Simulation summary

Crystal  Space group  Theory  Result
orthorhombic K5OBrCl2  Immm  r2SCAN+rVV10 shifted to the HSE06 gap  refractive index at long wavelengths 1.57; electronic permittivity 2.46; refractive index at 589 nm 1.60; birefringence at long wavelengths 0.013; birefringence at 589 nm 0.014; onset of direct absorption at 1 per μm 3.08 eV
YNiSn2  Immm  r2SCAN  nearest neighbours (Ni–Sn) 2.50 Å; nearest neighbours (Y–Sn) 3.06 Å; nearest neighbours (Y–Ni) 3.30 Å
cubic NiGa2  Fm-3m  r2SCAN  interband ε2 (0.5 eV) 19; interband ε2 (0.75 eV) 26; interband ε2 (1 eV) 13; interband ε2 (1.25 eV) 6.3; interband ε2 (1.5 eV) 4.5; interband ε2 (2 eV) 8.6
tetragonal UNI  P4/nmm  HSE06  calculated band gap 1.26 eV